First-principles data

According to HSE06 (relaxed in HSE06) + transition-state theory with r2SCAN prefactors, oxygen vacancy in amorphous indium–zinc oxide (In:Zn atomic ratio 2:1) (sample #3, 168 atoms) (remark: a learned potential made the glass; not checked against measurements; corrected for the glass's own relaxation; a lower path may be missing) has a log10 of the defect's diffusivity in cm²/s (charge +2, at 100 °C) of -17.0, a log10 of the defect's diffusivity in cm²/s (charge +2, at 200 °C) of -13.5, a log10 of the defect's diffusivity in cm²/s (charge +2, at 300 °C) of -11.2 and a log10 of the defect's diffusivity in cm²/s (charge +2, at 400 °C) of -9.7.

At the HISS + transition-state theory with r2SCAN prefactors level, an O vacancy in amorphous In-Zn oxide (In:Zn = 1:1) (162-atom sample no. 2) (remark: a learned potential made the glass; not checked against measurements) shows a log10 of the defect's diffusivity in cm²/s (at 100 °C, Fermi level at the conduction band minimum, with trapping at charge 0) of -23.9.

At the HSE06 (relaxed in HSE06) + transition-state theory with r2SCAN prefactors level, H interstitial in amorphous In-Ga-Zn-O (In:Ga:Zn = 1:2:1) (sample #8, 171 atoms) (remark: a learned potential made the glass; the activation energy is too high, to judge by measurements) shows a log10 of the defect's diffusivity in cm²/s (at 100 °C, Fermi level at the conduction band minimum, with trapping at charge -1) of -20.7, a log10 of the defect's diffusivity in cm²/s (at 200 °C, Fermi level at the conduction band minimum, with trapping at charge -1) of -16.5, a log10 of the defect's diffusivity in cm²/s (at 300 °C, Fermi level at the conduction band minimum, with trapping at charge -1) of -13.9 and a log10 of the defect's diffusivity in cm²/s (at 400 °C, Fermi level at the conduction band minimum, with trapping at charge -1) of -12.0.

According to HSE06 (relaxed in HSE06) + transition-state theory with r2SCAN prefactors, H interstitial in an amorphous Ga-Zn mixed oxide (Ga:Zn = 5:1 by moles of metal) (sample #6, 174 atoms) (remark: a learned potential made the glass; the activation energy is too high, to judge by measurements) has a log10 of the defect's diffusivity in cm²/s (charge +1, at 100 °C) of -24.3, a log10 of the defect's diffusivity in cm²/s (charge +1, at 200 °C) of -19.4 and a log10 of the defect's diffusivity in cm²/s (charge +1, at 300 °C) of -16.1.

At the HSE06 (relaxed in HSE06) + transition-state theory with r2SCAN prefactors level, H_i in low-density a-InGaZnO4 (ρ = 4.75 g/cm³) (sample #4, 168 atoms) (remark: a learned potential made the glass; the activation energy is too high, to judge by measurements) shows a log10 of the defect's diffusivity in cm²/s (charge +1, at 100 °C) of -16.0, a log10 of the defect's diffusivity in cm²/s (charge +1, at 200 °C) of -13.0, a log10 of the defect's diffusivity in cm²/s (charge +1, at 300 °C) of -11.0 and a log10 of the defect's diffusivity in cm²/s (charge +1, at 400 °C) of -9.7.

According to DD-PBE0 + transition-state theory with r2SCAN prefactors, H interstitial in amorphous In-Si-Zn-O (In:Si:Zn = 3:1:2) (sample #2, 145 atoms) (remark: a learned potential made the glass; the activation energy is too high, to judge by measurements on In-Ga-Zn oxides) has a log10 of the defect's diffusivity in cm²/s (charge +1, at 100 °C) of -19.4, a log10 of the defect's diffusivity in cm²/s (charge +1, at 200 °C) of -15.6, a log10 of the defect's diffusivity in cm²/s (charge +1, at 300 °C) of -13.2 and a log10 of the defect's diffusivity in cm²/s (charge +1, at 400 °C) of -11.5.

According to HSE06 (relaxed in HSE06) + transition-state theory with r2SCAN prefactors, H interstitial in an amorphous In-Ga mixed oxide (In:Ga = 1:5 by moles of metal) (sample #1, 180 atoms) (remark: a learned potential made the glass; the activation energy is too high, to judge by measurements) has a log10 of the defect's diffusivity in cm²/s (at 100 °C, Fermi level at the conduction band minimum, with trapping at charge -1) of -20.0.

At the HSE06 + transition-state theory with r2SCAN prefactors level, H interstitial in amorphous In-Ga-Zn-O (In:Ga:Zn = 2:3:1) (sample #3, 174 atoms) (remark: a learned potential made the glass; the activation energy is too high, to judge by measurements) shows a log10 of the defect's diffusivity in cm²/s (at 100 °C, Fermi level at the conduction band minimum, with trapping at charge -1) of -16.4.

At the HISS + transition-state theory with r2SCAN prefactors level, V_O defect in amorphous In-Ga-Zn oxide, In/Ga/Zn = 5/1/6 (sample #3, 162 atoms) (remark: a learned potential made the glass; not checked against measurements; corrected for the glass's own relaxation) shows a log10 of the defect's diffusivity in cm²/s (charge +2, at 100 °C) of -22.7.

According to HSE06 + transition-state theory with r2SCAN prefactors, H interstitial in amorphous In-Al-Zn-O (In:Al:Zn = 3:1:2) (sample-averaged) (remark: a learned potential made the glass; the activation energy is too high, to judge by measurements on In-Ga-Zn oxides) has a log10 of the defect's diffusivity in cm²/s (at 100 °C, Fermi level at the conduction band minimum, with trapping at charge -1) of -18.5, a log10 of the defect's diffusivity in cm²/s (at 200 °C, Fermi level at the conduction band minimum, with trapping at charge -1) of -14.9, a log10 of the defect's diffusivity in cm²/s (at 300 °C, Fermi level at the conduction band minimum, with trapping at charge -1) of -12.6 and a log10 of the defect's diffusivity in cm²/s (at 400 °C, Fermi level at the conduction band minimum, with trapping at charge -1) of -10.9.

At the HSE06 + transition-state theory with r2SCAN prefactors level, H interstitial in an amorphous Sn-Zn mixed oxide (Sn:Zn = 1:1 by moles of metal) (sample #4, 155 atoms) (remark: a learned potential made the glass; the activation energy is too high, to judge by measurements on In-Ga-Zn oxides) shows a log10 of the defect's diffusivity in cm²/s (at 200 °C, Fermi level at the conduction band minimum, with trapping at charge -1) of -14.5.

According to r2SCAN + transition-state theory, H interstitial in amorphous In-Ga-Zn-O (In:Ga:Zn = 1:3:6) (sample #4, 154 atoms) (remark: a learned potential made the glass; the activation energy is too high, to judge by measurements) has a log10 of the defect's diffusivity in cm²/s (at 100 °C, Fermi level at the conduction band minimum, with trapping at charge -1) of -13.8.